GeCu2O4 (Fddd), +2% equibiaxial strain in (110)
functional: HSE06
calculated band gap E_g: 3.21 eV

ordered NbAs0.5P0.5 (Imm2)
functional: LAK
V/N: 17.4 Å³/atom